the transition state of the gas-phase ligand exchange Rh(CH2CHCH2)(CO)2 + GeH4 → RhH(CO)2 + GeH3CH2CHCH2 (singlet path, step 2 of 2) was studied in ωB97X-D3(BJ), where its Ge–C distance (bond formed in the reaction) equals 2.17 Å and its Ge-C Mayer bond order (bond formed by the reaction) equals 0.71.